First-principles data

Within r2SCAN+U, lithium hexafluoromanganate(IV) in #146 is found to have a ρ_calc of 3.18 g/cc and an energy relative to competing phases of 29 meV per atom. Within r2SCAN+rVV10, MgCdSe4 in #148 is found to have a ρ_calc of 5.37 g/cc and an atomisation energy per atom of 3.06 eV/atom. Within r²SCAN, Cs2PdC2 in #164 is found to have a ρ_calc of 4.46 g/cc, an energy relative to competing phases of 1 meV per atom and an atomisation energy per atom of 4.19 eV/atom. Within r²SCAN, LiInGaAsS2 in #44 is found to have a ρ_calc of 4.03 g/cc, an energy relative to competing phases of 61 meV per atom and an atomisation energy per atom of 3.46 eV/atom.